| Compound | Space group | Functional | Result |
|---|---|---|---|
| Ti10Ge3As3 | No. 189 | r²SCAN | plasma frequency 2.39 eV; rms Fermi velocity 2.32 ×10⁵ m/s; resistivity times mean free path 21.8 ×10⁻¹⁶ Ω m²; lowest plasma frequency 1.65 eV; highest plasma frequency 3.42 eV; resistivity times mean free path along best axis 11.8 ×10⁻¹⁶ Ω m² |
| At2Cl | No. 5 | r²SCAN+rVV10 | distance to the next valence band 0.01 eV |
| Sc2Zn3In3 | No. 187 | r²SCAN | nearest neighbours (Sc–Zn) 2.87 Å; nearest neighbours (Zn–In) 2.95 Å; nearest neighbours (Sc–In) 2.97 Å |
| TbCo3B2 | No. 191 | r²SCAN | largest spin moment within a sphere without 4f moments 0.62 μB |
| TaPt6Ag | No. 123 | r²SCAN | electrons per atom (filled shells, Ta 5d) 3.7; band centre from the Fermi level (filled shells, Ta 5d) -4.02 eV; electrons per atom (filled shells, Pt 5d) 9.0; band centre from the Fermi level (filled shells, Pt 5d) -3.47 eV; electrons per atom (filled shells, Ag 4d) 9.8; band centre from the Fermi level (filled shells, Ag 4d) -4.27 eV |
| Pd3Pt2Cu | P4/mmm | r²SCAN | shear modulus 61.7 GPa; Young's modulus 168 GPa; Poisson ratio 0.36; density 14.8 g/cm³; hydrostatic bulk modulus 207 GPa; universal anisotropy index 1.0 |
| BiTiTeO6 | P-31c | r²SCAN | energy above hull 128 meV/atom; cohesive energy 4.72 eV/atom; density 6.63 g/cm³; formation energy with spin-orbit coupling -1.734 eV/atom |
| Li3At2Cl | No. 44 | HSE | calculated least direct gap 4.09 eV; calculated band gap with spin-orbit coupling 3.33 eV; calculated least direct gap with spin-orbit coupling 3.33 eV |
| LiMnPuO6 | No. 163 | r²SCAN+U | electrons per atom (filled shells, O 2p) 4.6; band centre from the valence band top (filled shells, O 2p) -2.58 eV |
| HgCr2Se3S | No. 44 | HSE | calculated least direct gap 0.74 eV |
| LaAg5Se4 | No. 71 | r²SCAN | mean Bader charge (Ag) 0.31 e; mean Bader charge (La) 1.82 e; mean Bader charge (Se) -0.85 e |
| FePO4·2H2O | No. 14 | r²SCAN+U | Neel temperature 6.0 K; mean field temperature 17 K; Curie Weiss temperature -44 K; magnon bandwidth 3.1 meV; fastest magnon speed 1.1 km/s |
| Sr2NiPt | No. 38 | r²SCAN | plasma frequency 2.72 eV; rms Fermi velocity 3.60 ×10⁵ m/s; resistivity times mean free path 27.5 ×10⁻¹⁶ Ω m²; lowest plasma frequency 2.02 eV; highest plasma frequency 3.31 eV; resistivity times mean free path along best axis 16.3 ×10⁻¹⁶ Ω m² |
| Y6GaTe3Se2 | No. 12 | r²SCAN+rVV10 | absorption of a small sphere in water (400 to 700 nm) 19 μm²/μm³; absorption of a small sphere in water (700 to 1350 nm) 13 μm²/μm³ |
| WFe4Al | No. 216 | r²SCAN | elastic constant (C11) 282 GPa; elastic constant (C12) 120 GPa; elastic constant (C44) 121 GPa |
| Cs3HBr2 | No. 164 | HSE | calculated band gap 4.1 eV |
| Rb3Cd2Cl4F3 | No. 44 | r²SCAN+rVV10 | electron effective mass 0.47 electron masses |
| Pd8AgGa2 | C2/m | r²SCAN | permittivity at 633 nm (ε1) -7.3; permittivity at 633 nm (ε2) 17 |
| ZnAs | No. 8 | r²SCAN | mean Bader charge (Zn) 0.55 e; mean Bader charge (As) -0.55 e |
| Pb5S2Br6 | C2/m | r²SCAN+rVV10 shifted to the HSE06 gap | refractive index at 589 nm (at 22° from c) 2.57; refractive index at 589 nm (at 12° from a) 2.65; refractive index at 589 nm (along b) 2.66 |
| Mg2NbN3 | C2/m | r²SCAN | gap slope with pressure -4.9 meV/GPa; calculated gap slope with log volume 0.96 eV; calculated least direct gap slope with log volume 0.29 eV; hydrostatic bulk modulus 195 GPa |
| SrIr2Sb2 | No. 12 | r²SCAN | field gradient Vzz (Sr) -6.58 ×10²¹ V/m²; field gradient's asymmetry (Sr) 0.38; quadrupole coupling size (Sr) 48.6 MHz; highest NQR line (Sr) 8.00 MHz; field gradient Vzz (Sb) 20.5 ×10²¹ V/m²; field gradient's asymmetry (Sb) 0.04 |
| ZnB2C8N8 | No. 164 | r²SCAN+rVV10 | hole mass (in the ab plane) 4.7 m_e; hole mass (along c) 23 m_e |
| Ca2Au8Sn | C2/m | r²SCAN | formation energy -0.4 eV per atom |
| Sr2CrSnO6 | No. 12 | r²SCAN+U | electrons per atom (filled shells, Cr 3d) 3.9; band centre from the valence band top (filled shells, Cr 3d) -3.31 eV; electrons per atom (filled shells, Sn 5s) 0.6; band centre from the valence band top (filled shells, Sn 5s) -7.38 eV; electrons per atom (filled shells, Sn 5p) 0.9; band centre from the valence band top (filled shells, Sn 5p) -4.68 eV |
| V2MoRh | No. 123 | r²SCAN | plasma frequency 4.27 eV; rms Fermi velocity 3.28 ×10⁵ m/s; resistivity times mean free path 9.75 ×10⁻¹⁶ Ω m²; lowest plasma frequency 4.26 eV; highest plasma frequency 4.28 eV; resistivity times mean free path along best axis 9.61 ×10⁻¹⁶ Ω m² |
| Y2InSbO7 | Imma | r²SCAN | shear modulus 94.8 GPa; Young's modulus 242 GPa; Poisson ratio 0.27; density 6.18 g/cm³; hydrostatic bulk modulus 177 GPa; universal anisotropy index 0.06 |
| Mn5Pd4Au | No. 123 | r²SCAN | calculated band gap 0.0 eV |
| Bi2P4O13 | No. 15 | r²SCAN | electron effective mass 1.50 electron masses |
| Co2FeF8 | Fmm2 | r²SCAN+U | magnetic moment 0.0 μB per atom |
| TaW5 | No. 65 | r²SCAN | mean Bader charge (Ta) 0.81 e; mean Bader charge (W) -0.16 e |
| In2Te3 | No. 12 | r²SCAN+rVV10 shifted to the HSE06 gap | calculated onset above band gap 0.24 eV; onset of direct absorption at 10 per μm 1.99 eV; direct absorption at 589 nm 14 per μm; efficiency of an ideal solar cell 0.5 μm thick by direct absorption 26.5 % |